Computed values

compound & space group & case & theory & remark & result \\
\hline
a shorted capacitor of polar (Pca21) ZrO2 (001) between W(110) electrodes & - & 8 cation planes thick, bcc W strained to fit the film, abrupt single-domain model, polarization counted from cubic fluorite, with 1/2 O removed for each outermost cation at its top interface, polarized away from the top interface & r2SCAN+rVV10 & not checked against measurements & normalized out-of-plane polarization P/P_bulk in the middle of the film 109 % \\
rutile O₂Ti & P4₂/mnm & iridium at the titanium position, charge 0, spin 1/2, about C2h symmetry, nucleus: Ti with 6 O at 1.92 to 1.99 Å, 3.59 Å from the atom with the most spin, mean of 4 alike & HSE06 & not checked against measurements & e²qQ/h of ⁴⁷Ti -18.2 MHz; η 0.39 \\
Ru & P6₃/mmc & interstitial sulfur, most favorable position, S 6-fold coordinated by Ru, with respect to S in gaseous S₂ & r2SCAN & not checked against measurements; the small cell strains the interstitial, raising its energy & dissolution energy neglecting zero-point vibrations 3.37 eV; E_sol (with ZPE) 3.43 eV \\
reaction ScCp2Cl* → ScCpCl* + (Cp)* on Al/Sc-terminated Al3Sc(111) precovered with 6.9 CH3 per nm² & - & lateral cell area: 2.03 nm² & RPBE//rev-vdW-DF2 & the barrier may be far too high, as the path may not begin at the reactant's lowest pose; DFT didn't follow the whole path; it binds differently on the clean surface; the clean surface's value is doubtful & transition-state destabilization relative to the clean surface, both energies referenced to the gas (positive = less stable) 2.82 eV \\
free-standing graphene membrane with a 21.8° 5-7 tilt grain boundary and one Cl atom & - & - & r2SCAN+rVV10 & barely checked against measurements; a lower site may be missing & binding energy Eb at the lowest-energy site (with respect to the isolated atom, positive for binding) 0.95 eV; deepest-site energy referenced to half the gas-phase Cl₂ energy, negative if favorable 0.34 eV; energy of the most stable site referenced to the pristine-sheet adatom -0.06 eV \\
gaseous LaCl3(thf) & - & name: trichloro(tetrahydrofuran)lanthanum & binary-encounter-Bethe (BEB) theory on Hartree-Fock orbitals with an ωB97M-V threshold & not checked against measurements & total electron ionization (EI) cross-section maximum 24.7 Å²; peak position of the electron-impact ionization cross section 74 eV \\
amorphous oxide with a metal composition of In:Ga:Zn = 4:2:3 & - & O atom (bonded to 3 In and 1 Zn; 3.96 Å from the defect) at an O vacancy (charge +2; the missing O was bonded to 2 In, 1 Ga and 1 Zn; nearest metals In at 2.1 Å, Zn at 2.3 Å, Ga at 2.5 Å, In at 2.7 Å and In at 3.4 Å) & r2SCAN & not checked against measurements; a learned potential made the glass; without the cell's charged background, about 0.2 eV higher per unit of positive charge; with the core hole its sign may differ & O 1s XPS binding energy shift (initial-state approximation) referenced to the mean of all O sites in the defect-free film -0.07 eV; O 1s binding energy shift in the initial-state approximation, relative to the same atom without the defect -0.10 eV \\
reaction CH4* → CH3* + H* on Ru/Si-terminated CsCl-type RuSi(110) precovered with 8.2 CH3 per nm² & - & lateral cell area: 0.97 nm² & harmonic transition-state theory on optB88-vdW//rev-vdW-DF2 & the same calculation in rev-vdW-DF2 missed its lab check on clean surfaces' barriers; the barrier may be too high, as the path starts above the reactants' lowest state; the surface itself rearranges; the layer rearranges into a higher form than its reference, and a lower one may exist & base-10 logarithm of the reaction probability per incident gas molecule at 300 °C, if not blocked by the layer -18.4 \\
amorphous oxide with a metal composition of In:Ga:Zn = 2:1:3 & - & O atom (bonded to 1 Ga and 3 Zn at 1.86 to 2.09 Å), no defects, quench #4 & HSE06 on r2SCAN geometries & such values missed their lab check; a learned potential made the glass & oxygen-17 quadrupolar coupling C_Q -2.05 MHz \\
zinc-blende InP & F-43m & interstitial Li, charge +1 & PBEsol (partly with r2SCAN force constants) + T-matrix & not checked against measurements; the defect's scattering is probably a little low; a charged defect's resonance can depend on the cell's size & lowest resonant phonon-scattering frequency, sharp or broad, from the scattering phase shifts 2.7 THz \\
amorphous oxide with a metal composition of In:Ga:Zn = 1:4:1 & - & O atom (neighbours Ga at 1.90 Å (which has 6 O), Ga at 2.00 Å (6 O), In at 2.14 Å (5 O)), defect-free, melt-quenched sample 2, broadened by 1 eV, energy scale aligned to the experimental peak of ZnO & r2SCAN with half a core hole & such values missed their lab check; a learned potential made the glass & O K-edge XANES onset energy at σ = 0.25 Mb 531.84 eV; O K-edge XAS centroid (528–548 eV) 539.22 eV; O K-edge XANES peak energy (peak 1 of 3) 535.1 eV; O K-edge XAS peak position (peak 2 of 3) 540.2 eV; O K-edge absorption peak energy (3rd of 3 peaks) 544.6 eV \\
amorphous In-Zn-O with In:Zn = 1:3 & - & Zn atom (neighbours O at 2.00, 2.02 and 2.08 Å; H at 1.62 Å; nearest metal Zn at 2.68 Å; 1.62 Å from the defect) at an O vacancy with one H 3.0 Å away (charge -1; as H on metal; the missing O was bonded to 1 In and 3 Zn; the metals nearest to the vacant site are Zn at 1.4 Å, Zn at 1.5 Å, In at 2.1 Å, Zn at 2.5 Å and Zn at 3.2 Å) & HSE06 ΔSCF on r2SCAN geometries & not checked against measurements; a learned potential made the glass; it may ionize in a larger cell; metals trap two of the electrons, and in HSE06 such forms are almost never as stable as charge +1; without the cell's charged background, about 0.2 eV higher per unit of positive charge & Zn 2p XPS binding energy shift vs. the mean over Zn atoms in the defect-free film 0.32 eV \\
Al₃GaP₄ & P4̄3m & silicon at the phosphorus position, ordered alloy & HSE06 & not checked against measurements & E_ZPL (electron capture, initial charge 0) 1.66 eV; E_rel (e⁻ capture at q = 0) 0.34 eV; average vibrational quantum for electron capture by a centre of charge 0 44 meV; HR factor S, lower limit (e⁻ capture, charge state 0) 7.7; classical activation energy for non-radiative electron capture by a centre of charge 0 1.30 eV; Eem (radiative e⁻ capture, initial charge 0) 1.32 eV \\
Si(100)-(2×1), with one OH and one H on each dimer, and every OH on the same side of the row & - & C atom (in C6H18N3Sn; bonded to 3 H and N; one of 6 alike) of the adsorbed product of the step O-H* + Sn(NMe2)4 → O-Sn(NMe2)3* + HNMe2, coverage 0.85 per nm² & r2SCAN on r2SCAN+rVV10 geometries & the surface is metastable, as it has a lower form; the product may have lower forms & Bader atomic charge q(C) in the electronic ground state 0.37 e; net Bader charge of the core-ionized carbon atom, core-hole charge included -0.75 e; adsorbate Bader electron gain in the core-hole state (overstates charge transfer) 0.11; range of initial-state C 1s core-level shifts among like atoms (max − min) 0.54 eV \\
amorphous SiO2 between Ru(0001) electrodes with 1.1 more O per nm² & - & O atom (bonded to 1 Si at 1.66 Å, 1 Al at 1.88 Å and 1 Ru at 2.20 Å; bonded to the added Al; 1.6 Å into the amorphous SiO2 from the electrode's outer plane) at Al on Ru's site (in the electrode's outer plane) in a stack & r2SCAN & one small model of the interface & net atomic charge of O from Bader analysis of the ground state -1.60 e; screening charge (electrons gained) on the core-hole atom in bands within roughly 1 eV of EF -0.03 \\
an adlayer of NO on Al/Cu-terminated θ-CuAl2(101) & - & 1.41 nm² cell & r2SCAN+rVV10//rev-vdW-DF2 & not checked against measurements; the surface itself rearranges & coverage-averaged adsorption energy at 4.3/nm², per adsorbate, negative when stable -2.99 eV; coverage-averaged adsorption energy at 5.7/nm², per adsorbate, negative when stable -2.89 eV \\